With r²SCAN, we obtain for Ge<sub>3</sub>SnTe<sub>4</sub> (P3m1) (remark: doubtful: it includes the strain energy of another functional's geometry) a formation energy of -0.03 eV per atom.
Calculations on KYS2 (P-3m1) (on the lattice of KBiS2) with r²SCAN yield a mean distance to the nearest neighbour of 2.922 Å and a mean distance from the Y site to its 6 nearest neighbours of 2.797 Å.
With GFN1-xTB (tight binding), we obtain for Ge<sub>12</sub>PbSi<sub>3</sub> (P3m1) a volume of 24.8 Å³ per atom.
With r²SCAN, we obtain for Se<sub>4</sub>Tl<sub>2</sub>Zn (I-4) a density of 6.601 g/cm³, a mean distance to the nearest neighbour of 2.530 Å, a lattice constant a of 5.791 Å, a lattice constant c of 11.85 Å and a mean distance from the Tl site to its 4 nearest neighbours of 2.684 Å.
Calculations on C<sub>2</sub>TiW<sub>2</sub> (Immm) with r²SCAN+rVV10 yield a formation energy of -0.37 eV per atom.
Calculations on BaCaCdP<sub>2</sub> (Cmc2<sub>1</sub>) with LDA yield a hole mass (harmonic mean over directions) of 0.506 m_e.
With PBEsol, we obtain for CdMn<sub>4</sub>Nb (F-43m) an elastic constant C44 of 40.84 GPa, a largest spin moment on one atom of 0.658 μB, a Poisson's ratio (Hill average) of 0.391, a longitudinal speed of sound in a polycrystal of 5.615 km/s, a transverse speed of sound in a polycrystal of 2.372 km/s and an elastic Debye temperature of 340.8 K.
With r²SCAN, we obtain for BaCuGe3 (I4mm) an elastic constant C33 of 108.6 GPa, an elastic constant C44 of 51.77 GPa, a Poisson's ratio (Hill average) of 0.256, a longitudinal speed of sound in a polycrystal of 4.223 km/s, a transverse speed of sound in a polycrystal of 2.419 km/s and an elastic Debye temperature of 289.2 K.
Calculations on Co<sub>3</sub>Ni<sub>2</sub> (R-3m) with TM yield a density of states within about 0.2 eV of the Fermi level of 0.945 states/eV per atom, a spin polarisation near the Fermi level of -68.64 % and a largest spin moment on one atom of 1.736 μB.
Calculations on C<sub>3</sub>MoTa<sub>2</sub>W (R3m) with SCAN (remark: doubtful: it includes the strain energy of another functional's geometry) yield a formation energy of -0.18 eV per atom.
With HSE03+SOC, we obtain for Ca<sub>2</sub>HfP<sub>3</sub>SbZr (Pm) ((001) plane strained biaxially by +1%) a volume of 23.0 Å³ per atom.
Calculations on CrMo<sub>2</sub>S<sub>2</sub>Se<sub>4</sub> (P3m1) (-3% (0001) biaxial strain, out-of-plane dimension fixed) with LDA (VWN) (remark: not the ground state; doubtful: the gap is so narrow that the bands may be crossed or inverted) yield a computed band gap of 0.07 eV.
With WC, we obtain for GaN<sub>2</sub>SnZr<sub>4</sub> (P-6m2) a density of states within about 0.2 eV of the Fermi level of 0.452 states/eV per atom.
Calculations on MnPd2In (Fm-3m) (+0.75% biaxial strain in the (001) plane) with LDA yield a volume of 15.2 Å³ per atom.
Calculations on In2SnS (I-42d) with PBEsol+D3 yield a volume of 29.6 Å³ per atom.
With r²SCAN, we obtain for GaNi<sub>6</sub>Ta (P-6m2) a density of states within about 0.2 eV of the Fermi level of 0.427 states/eV per atom.
With PBEsol, we obtain for Rb2AcBiS4 (P2/m) (at 4 GPa) a computed band gap of 1.98 eV.
Calculations on BCaLiO<sub>3</sub> (P-1) with r²SCAN+D3(BJ)-ATM (remark: doubtful: it includes the strain energy of another functional's geometry) yield a formation energy of -2.89 eV per atom.
With N12, we obtain for Hf<sub>2</sub>NW (Immm) a density of states within about 0.2 eV of the Fermi level of 0.580 states/eV per atom and a mean Fermi velocity of 3.279 10⁵ m/s.
Calculations on Mo<sub>3</sub>Ru (Pm-3n) with HSEsol+SOC yield a volume of 14.7 Å³ per atom.
With LDA, we obtain for In3GaSb4 (P-4m2) a formation energy of -0.11 eV per atom.
Calculations on AlB<sub>2</sub>N<sub>3</sub> (P3m1) (at a pressure of 3 GPa) with r²SCAN0 yield a computed smallest direct gap of 6.894 eV.
Calculations on CsI<sub>4</sub>In<sub>2</sub>Tl (P2/m) with r²SCAN yield a shortest distance from In to its first shell of neighbours of 3.471 Å and a longest distance from In to its first shell of neighbours of 3.598 Å.
With r²SCAN+rVV10, we obtain for Ir<sub>2</sub>Ru (P-3m1) a computed band gap of 0.00 eV.